## NbNiRu (space group Amm2, No. 38)
DFT (r2SCAN) results
remark: metallic, and in good metals electrons carry most of the heat
Pugh's ratio B/G: 2.62
longitudinal wave speed cL: 6.06 km/s
shear wave velocity: 3.05 km/s
Debye-averaged speed of sound: 3.42 km/s
Debye temperature: 423 K
minimum lattice thermal conductivity κ_min: 1.2 W/mK

## TaNi2P (space group Pnma, No. 62)
DFT (r2SCAN) results
enthalpy of formation: -0.64 eV atom⁻¹

## Ba3SbP (space group P2_1/c, No. 14)
r2SCAN+rVV10 results
enthalpy of formation: -1.25 eV atom⁻¹

## Sr2Bi2O7 (space group Imma, No. 74)
DFT (r2SCAN) results
r²SCAN energy gap without spin-orbit interaction: 0.79 eV

## thallous oxide (space group R-3m, No. 166)
r2SCAN+rVV10 results
energy spacing of the two uppermost valence bands: 0.72 eV

## Gd4Zr3O12 (space group P-1)
DFT (r2SCAN) results
stiffness coefficient c24: 8.5 GPa
stiffness coefficient c25: -6.5 GPa
stiffness coefficient c26: -1.5 GPa
stiffness coefficient c34: 15.6 GPa
stiffness coefficient c35: -3.8 GPa
stiffness coefficient c36: -4.1 GPa

## NiIr2Ge4 (space group C2/m, No. 12)
DFT (r2SCAN) results
average Bader volume of Ni: 12.1 Å3
average Bader volume of Ir: 19.8 Å3
average Bader volume of Ge: 16.1 Å3

## CrB-type LaGa (space group Cmcm)
DFT (r2SCAN) results
total magnetic moment per atom: 0.04 Bohr magnetons per atom

## CsLiPbCl6 (space group P312, No. 149)
r2SCAN+rVV10 results
n(Cs 5p) per atom summed over filled states: 6.0
band center ε_5p − E_VBM of occupied Cs states: -5.67 eV
n(Pb 6s) per atom summed over filled states: 1.3
band center ε_6s − E_VBM of occupied Pb states: -7.45 eV
n(Pb 6p) per atom summed over filled states: 1.6
n(Cl 3p) per atom summed over filled states: 5.5

## Rb6CeCl8 (space group Fm-3m, No. 225)
r2SCAN+U results
magnetization: 0.033 T
spin polarization P at the Fermi energy: 81 %

## CeNi2Sn (space group Pmma, No. 51)
DFT (r2SCAN) results
enthalpy of formation: -0.47 eV atom⁻¹

## Mg2Pd6BAs (space group P-1)
DFT (r2SCAN) results
Drude plasma energy ħΩ_p: 3.82 eV
root-mean-square Fermi velocity: 5.00 ×10⁵ m/s
interconnect figure of merit ρλ: 18.4 ×10⁻¹⁶ Ω m²
minimum unscreened plasma frequency: 3.13 eV
ωp,max: 4.47 eV
product of bulk resistivity and mean free path (ρ0λ) along the optimal axis: 13.8 ×10⁻¹⁶ Ω m²